DFT results

| Formula | Space group | Method | Remark | Result |
|---|---|---|---|---|
| Fe5WV4 | P4/mmm, No. 123 | r2SCAN meta-GGA | - | 450 nm reflectance 51 %; 550 nm reflectance 47 %; 633 nm reflectance 51 %; 650 nm reflectance 53 % |
| AlSrGe3 | I4mm, No. 107 | r2SCAN meta-GGA | - | average volume per atom 22.1 A^3/atom |
| Ga2InCl7 | Pna2_1, No. 33 | r2SCAN+rVV10 shifted to the HSE06 gap | - | optical absorption edge at 1 μm⁻¹ (direct transitions only) 4.85 eV; computed absorption onset relative to the band gap 0.26 eV; optical absorption edge at 10 μm⁻¹ (direct transitions only) 5.01 eV; absorption coefficient at 589 nm from direct transitions 0.00 per μm; limiting efficiency of a 0.5-micrometre-thick solar cell based on the direct absorption spectrum 0.0 % |
| GdCdGa | P-62m | r2SCAN meta-GGA | metallic, and in good metals electrons carry most of the heat | K/μ 1.42; P-wave velocity VP 4.09 km/s; transverse elastic wave velocity vt 2.46 km/s; Debye-averaged speed of sound 2.72 km/s; Debye temperature 287 K; glass limit of κ_lat 0.63 W m-1 K-1 |
| NbV2MoTe8 | Pmm2 | r2SCAN+rVV10 | - | unsigned on-site spin magnetic moment (V, w/ SOC) 1.23 Bohr magnetons; unsigned on-site spin magnetic moment (Mo, w/ SOC) 0.27 Bohr magnetons; net spin magnetisation including spin-orbit coupling 1.51 μB per formula unit |
| Am3SbTe2 | Immm, No. 71 | HSE06 hybrid DFT | - | computed energy gap for one spin direction 1.25 eV |
| Ir3CoCa2Ge4 | P-4m2, No. 115 | r2SCAN meta-GGA | - | mean Bader basin volume V_Bader of Ca 13.0 Å³; mean Bader basin volume V_Bader of Co 14.4 Å³; mean Bader basin volume V_Bader of Ir 24.1 Å³; mean Bader basin volume V_Bader of Ge 15.8 Å³ |
| SnIn8 | I4/mmm, No. 139 | r2SCAN meta-GGA | metallic, and in good metals electrons carry most of the heat | K/μ 7.75; P-wave velocity VP 2.63 km/s; transverse elastic wave velocity vt 0.87 km/s; Debye-averaged speed of sound 0.99 km/s; Debye temperature 99 K; glass limit of κ_lat 0.28 W m-1 K-1 |
| GeS | R3m | r2SCAN+rVV10 | - | average Bader charge of Ge 0.86 e; average Bader charge of S -0.86 e |
| Al2ZnCr | P4/mmm, No. 123 | r2SCAN meta-GGA | - | reflectance trough wavelength 620 nm; reflectivity at the bottom of the spectral dip 52 % |
| Ga2BiSbO8 | Cmmm, No. 65 | r2SCAN meta-GGA | - | NN Sb–O separation 1.97 angstrom; NN Ga–O separation 1.98 angstrom; NN Bi–O separation 2.05 angstrom |
| TlHgInCl2 | P21/m | r2SCAN+rVV10 | - | energy offset between the first and second valence bands 0.50 eV |